BSG oxide with a 4:15 B-to-Si atomic ratio (simulation cell Si₃₀B₈O₇₂), reaction Si-O + H2 → Si-H + H-O of one molecule with one Si-O bond, one typical site, d(Si–O) = 1.63 Å, ∠Si–O–Si = 126°, attacked Si coordination 4 O, leaving O coordination 2 Si, molecule not yet present / r2SCAN+rVV10 (remark: the glass is a bond-switching model) / QTAIM charge of the attacked Si center: 3.26 e / Bader charge on the leaving O atom: -1.63 e
alpha-Al₂O₃, Zr(Al)-Hf(Al) complex, minimum-energy configuration at every charge state / HSE06 (remark: not checked against measurements) / Ω_rel at q = 0: 22.5 Å³ / biaxial strain coefficient of the formation energy, (001) plane, tensile strain positive, charge state q = 0: -707 meV/% / strain derivative of the defect formation energy under uniaxial tension along [100], charge state 0: -248 meV/%
bixbyite In2O3 (space group Ia-3), Al on In's site next to Mo on In's site, in its lowest form at each charge / HSE06 (remark: not checked against measurements) / relaxation volume in charge state +1 with the Fermi level at the valence band maximum: -15.5 Å³ / relaxation volume at charge +1, Fermi level at the bottom of the conduction band: -9.6 Å³
amorphous oxide of In and Ga in the atomic ratio 1:5, In atom (bonded to 6 O; to 5 O without the defect; 3.28 Å from the defect) at an O vacancy holding one H (charge +1; as H on metal; the missing O was bonded to 1 In and 2 Ga; nearest metals Ga at 1.7 Å, In at 2.1 Å, Ga at 2.3 Å, Ga at 3.2 Å and Ga at 3.4 Å) / LAK on r2SCAN geometries (remark: such values missed their lab check, which had only other elements; a learned potential made the glass) / nuclear quadrupole interaction constant C_Q(¹¹⁵In): 149 MHz
hexagonal GaN, Hᵢ-Sn(Ga) complex, charge +1, spin 1/2, about Cs symmetry, nucleus: Sn with 3 N at 2.07 to 2.08 Å, part of the defect and with the most spin / PBEsol on HSE06 geometries (remark: this charge is never the stable one; the isotropic part lacks core polarization) / isotropic ¹¹⁹Sn hyperfine coupling constant A_iso: -10123 MHz / anisotropic part (A∥ − a)/2 of the ¹¹⁹Sn hyperfine interaction: -255 MHz
zinc-blende GaAs (space group F-43m), W on Ga's site, net spin 2 μB at charge +1 and 1 μB at charge 0 / HISS (remark: the spin is unsure; this method missed its lab check) / (0/+1) donor level above the valence band: 1.07 eV / (0/+1) donor level below the conduction band: 0.64 eV
non-crystalline In–Ga–Zn oxide with [In]:[Ga]:[Zn] = 3:1:2, O atom (bonded to 2 In and 2 Zn; 3.75 Å from the defect) at an O vacancy holding two H (charge 0; as two H on metals; the missing O was bonded to 4 In; nearest metals In at 2.1 Å, In at 2.2 Å, In at 2.5 Å, In at 2.5 Å and Ga at 3.6 Å) / HSE06 on r2SCAN geometries (remark: such values missed their lab check; a learned potential made the glass) / ¹⁷O quadrupolar coupling constant C_Q: 2.80 MHz
gas-phase protolysis Hf(N(CH3)2)3Cp + N2H4 → Hf(N(CH3)2)2(NH2NH)Cp + HN(CH3)2 / transition-state theory with Eckart tunneling on r2SCAN-D4//ωB97X-D3(BJ) (remark: the same calculation in ωB97M-V missed its lab check on rates) / log₁₀ of the second-order rate constant (cm³ molecule⁻¹ s⁻¹) in the infinite-pressure limit at 100 °C: -18.2 / log₁₀ of the second-order rate constant (cm³ molecule⁻¹ s⁻¹) in the infinite-pressure limit at 200 °C: -17.8 / log₁₀ of the second-order rate constant (cm³ molecule⁻¹ s⁻¹) in the infinite-pressure limit at 300 °C: -17.4 / log₁₀ of the second-order rate constant (cm³ molecule⁻¹ s⁻¹) in the infinite-pressure limit at 400 °C: -17.1
extra Rh atom in low-density amorphous SiO₂, charge state +1, averaged over cells / r2SCAN+rVV10 on r2SCAN geometries (remark: not checked against measurements; the glass is a bond-switching model) / migration barrier over 10 Å from the lowest-energy site: 0.73 eV
amorphous oxide of In and Zn in the atomic ratio 1:1, O atom (neighbours Zn at 1.86 Å (which has 3 O), In at 2.06 Å (5 O), In at 2.22 Å (6 O); 3.01 Å from the defect) at an O vacancy with one H 2.7 Å away (charge 0; as H on metal; the missing O was bonded to 2 In and 1 Zn; the metals nearest to the vacant site are In at 1.7 Å, Zn at 2.1 Å, In at 2.2 Å, In at 3.1 Å and Zn at 3.7 Å) / r2SCAN (remark: not checked against measurements; a learned potential made the glass; this form is never the stable one in HSE06) / ¹⁷O a_iso: -13.1 MHz / oxygen-17 principal hyperfine parameter A of smallest magnitude: -7.3 MHz / principal value of A(¹⁷O) with the second-largest magnitude: -7.3 MHz / oxygen-17 principal hyperfine parameter A of largest magnitude: -24.8 MHz
dissociation of Mo(NH₂)(PF₃)* into Mo(NH₂)* and PF₃* on Mo/N-terminated β-Mo₂N(001) / rev-vdW-DF2 (remark: this method missed its lab check; further bonds break past the saddle; the top lies below the separated reactants or products) / activation energy (Ea) relative to the adsorbed reactant state: 0.28 eV
O₃ on α-quartz SiO₂(0001) with 9.7 F per nm², molecular adsorption, coverage 0.70 nm⁻² / r2SCAN+rVV10 / shortest adsorbate-surface O(ads)···Si(surf) contact (non-bonded): 3.13 Å / largest change in oxygen-oxygen bond length on adsorption: -0.004 Å
planar-constrained layered hexagonal phase of AlN with 8.33% of the cations replaced by Si and 8.33% of the anions by C, unstressed, disorder represented by a single Al₄₄Si₄C₄N₄₄ quasirandom cell / r2SCAN (remark: not checked against measurements) / a lattice parameter: 3.280 Å / c: 4.190 Å
clean C54-TiSi₂(001), surface Ti atom (bonded to 7 Si, and to N of the adsorbate; 0.1 Å above the adsorbate-free surface's top heavy atom) beside reacted Ti(NEtMe)4 (split into C9H24N3Ti (on Si and Ti) and C3H8N (on Ti)), 0.64 nm⁻² coverage / r2SCAN ΔSCF on r2SCAN+rVV10 geometries (remark: its lab check passed, but had no case like this; the thin slab distorts; the surface is metastable, as it has a lower form; other products may be lower) / Ti 2p3/2 relative binding energy (substrate line set to zero): 0.59 eV / initial-state contribution to the Ti 2p3/2 core-level shift relative to the substrate peak: 0.88 eV / Ti 2p3/2 core-level shift from the substrate line (final-state part only): -0.29 eV
Si (space group Fd3̄m, no. 227), Ga dopant replacing Si at the Frank partial bounding an intrinsic stacking fault, Burgers vector 1/3⟨111⟩, line along ⟨110⟩, fault plane (111), core structure: 5/7 ring, with every atom fourfold, one defect per 15.4 Å of line / HSE06 on r2SCAN geometries (remark: the same calculation in r2SCAN missed its lab check) / defect–dislocation binding energy at EF = EV + 0.17 eV, positive for attraction: 1.25 eV / defect–dislocation binding energy at EF = EV + 0.92 eV, positive for attraction: 0.53 eV
the reaction NiCp(NO)* → Ni(NO)* + (Cp)* on Al-terminated NiAl(100) / RPBE//rev-vdW-DF2 (remark: it probably has a faster way to split; no saddle, and the path may rise further) / highest energy on the proposed pathway, relative to the vapor-phase reactant: -1.90 eV
gaseous GaH2(NMe2), name: (dimethylamido)dihydridogallium / binary-encounter-Bethe (BEB) theory on G0W0 levels//ωB97X-D3(BJ) (remark: this method missed its lab check) / maximum total electron-impact ionization cross section: 12.5 Å²
Cu (space group Fm3̄m, no. 225), pair of substitutional Ni and F atoms on the Cu sublattice, 108-site supercell, pair separation 2.09 Å, lattice-site separation 2.53 Å, 4 common host neighbors / r2SCAN / closest F-Cu contact: 2.27 Å / displacement of F from the ideal lattice site: 0.54 Å
amorphous oxide of In and Zn in the atomic ratio 5:1, O atom (bonded to 2 In and 1 Zn; to 2 In and 2 Zn without the defect; 2.73 Å from the defect) at an O vacancy holding one H (charge -1; as H on metal; the missing O was bonded to 4 In; nearest metals In at 1.7 Å, In at 2.4 Å, In at 2.4 Å, In at 2.8 Å and Zn at 3.4 Å) / r2SCAN (remark: not checked against measurements; a learned potential made the glass; metals trap two of the electrons, and in HSE06 such forms are almost never as stable as charge +1; without the cell's charged background, about 0.2 eV higher per unit of positive charge; with the core hole its sign may differ) / O 1s XPS binding energy shift (initial-state approximation) referenced to the mean of all O sites in the defect-free film: -0.52 eV / initial-state O 1s core-level shift (CLS) from the same atom's binding energy in the pristine structure: -0.22 eV
monoclinic HfO₂ (space group P2₁/c, no. 14), Irᵢ center, charge 0, spin 1/2, about C1 symmetry, nucleus: O with 4 Hf at 2.06 to 2.38 Å, 2.54 Å from the atom with the most spin / PBEsol on HSE06 geometries (remark: this charge is never the stable one) / a_iso(¹⁷O): -6.62 MHz / electron–nuclear dipolar coupling constant T for ¹⁷O (A∥ = A_iso + 2T): -2.39 MHz / quadrupolar coupling constant χ of oxygen-17: -1.03 MHz / spin density integrated over the atom's Voronoi cell: 0.016 electrons
aqueous [Pb(C2H3N3)2(H2O)3]²⁺, roughly square pyramidal, singlet, ligand bound by 2 ring N, protonated at ring N ×2; ligand, in any protonation state: 1,2,4-triazole / ωB97M-V/SMD//B3LYP-D4 with no outer waters / HOMO energy: -10.519 eV / LUMO eigenvalue (state may have diffuse character): 0.585 eV / ΔE_solv (continuum model): -753.5 kJ mol⁻¹ / dipole moment in the center-of-mass frame: 7.49 D
amorphous oxide of In and Zn in the atomic ratio 1:5, O atom (of a hydroxyl; neighbours Zn at 2.01 Å (which has 4 O), Zn at 2.10 Å (4 O), In at 2.15 Å (5 O); H at 0.997 Å; 1.0 Å from the defect) at interstitial H (charge +1; as a hydroxyl; nearest metals Zn at 2.4 Å, Zn at 2.4 Å, Zn at 2.5 Å, Zn at 2.6 Å and Zn at 2.7 Å), broadening of 1 eV, energy axis shifted so the ZnO peak matches experiment / r2SCAN with a full core hole (remark: not checked against measurements; a learned potential made the glass; includes a lasting rearrangement of the glass) / O K-edge σ_abs at peak 1 of 4: 1.03 Mb / cross section at the 2nd of 4 maxima in the O K-edge NEXAFS: 1.08 Mb / O K-edge NEXAFS cross section at the 3rd of 4 maxima: 1.22 Mb / maximum cross-section of the 4th of 4 peaks in the O K-edge absorption spectrum: 0.43 Mb
4H-SiC, P(C)-As(Si) complex, hk pair with h on the C sublattice and k on the Si sublattice, net magnetic moment 1 μB when the charge is +1 and 0 μB when it is 0 / r2SCAN (remark: one charge is never the lowest (negative U); the same atoms are lower as another defect; from an extrapolated curve; such barriers missed their lab check, and real ones can be far lower) / classical thermal barrier for electron capture from the 1D configuration-coordinate model, starting charge state +1: 0.00 eV
Ru solute at the bcc Mo Σ3 (110) twist boundary, Mo-site substitution, solute areal density 1.19 nm⁻² / r2SCAN / smallest distance between an ruthenium atom and any molybdenum atom: 2.68 Å / QTAIM (Bader) atomic charge of the Ru solute: -0.85 e / segregation-induced normal expansion of the grain boundary, relative to the undecorated boundary: -0.02 Å